GaN:C / VASP (PBE) / defect level above the VBM: 0.4524 eV / DLTS peak temperature Tm: 198 K / Eem: 2.65 eV / radiative capture coefficient Cn: 1.56 10⁻¹³ cm³/s